interstitial O near the interface of SiO2 on Si(110), 0.3 Å into the Si from interface 1, bonded to 3 Si at charge +2, bonded to 2 Si at charge 0 by HISS (remark: one site in one model; a metastable level in HSE06; its depth differs with its charge; the same calculation in HSE06 missed its lab check) -> energy of the +2/+1 charge transition level above the valence-band maximum of silicon 0.24 eV